Simulation summary

Pb2Zn2S3Se (space group P3m1), on the lattice of Cd2Zn2S3Se / LDA / effective mass of electrons: 0.47 m₀
BaCaTi2O6 (space group P4mm) / RPBE (remark: doubtful) / effective mass of electrons: 0.72 m₀
cubic LaAlO3 (space group Pm-3m), -1% uniaxial strain along [110] / SCAN / effective mass of electrons: 0.54 m₀
CaLa2TiO6 (calcium lanthanum titanium oxide) (space group P21/c, No. 14), uniaxial strain ∥ [010]: +1.5% / r2SCAN (remark: doubtful: the differences between the cells may be largely numerical noise or rounding) / effective mass of electrons: 1.88 m₀
LaLuNb2O8 (space group I-4) / PBE (remark: doubtful) / effective mass of electrons: 2.27 m₀
Mg2SnGeO4 (space group Cm, No. 8), uniaxial strain ∥ [100]: -1% / rev-vdW-DF2 (remark: doubtful: the result may have an error that comes from the set-up or the analysis) / effective mass of electrons: 1.77 m₀
theta-alumina (space group C2/m, No. 12), +4.5% [010] uniaxial strain, lateral dimensions fixed / PBE / effective mass of electrons: 0.35 m₀
Bi3AlO6 (space group R3) / WC / effective mass of electrons: 1.53 m₀
Cs2PbSe3 (cesium lead selenide) (space group C2/m, No. 12) / WC (remark: doubtful) / effective mass of electrons: 0.27 m₀
Sr2ScTaO6 (strontium scandium tantalum oxide) (space group Amm2, No. 38), strained +1.8% in shear between [001] and [100] / PBEsol (remark: doubtful: the cell may not be fully relaxed) / effective mass of electrons: 0.45 m₀
BaPbZr2O6 (barium lead zirconium oxide) (space group I4mm, No. 107) / PBEsol / effective mass of electrons: 0.58 m₀
Sn3SSe5 (space group P3m1, No. 156) / r²SCAN+rVV10 / effective mass of electrons: 0.31 m₀